Crystal  Case  Method  Remark  Result
dissociation of gaseous Co(NO) into Co and NO  -  ωB97M-V//ωB97X-D3(BJ)  not checked against measurements; the double hybrid and the other functionals disagree; a ground state's spin is unsure; spin-contaminated; lacks the spin-orbit correction  bond dissociation energy at 0 K 1.26 eV
hydroxylated m-ZrO2(-111) slab carrying 4.5 bridging OH per nm²  reaction O-[C3H9Si]* + MoO2Cl2 → O-MoO2Cl* + [C3H9Si]Cl at a full inhibitor layer of (dimethylamino)trimethylsilane (bound by SiMe3(NMe2) + H* → SiC3H9* + C2H7N; 3.0 per nm²), 1.33 nm² cell  optB88-vdW//r2SCAN+rVV10  not checked against measurements  reaction energy (from the separated reactants to the adsorbed products) -1.09 eV; reaction energy (from the separated reactants to the separated products) -0.71 eV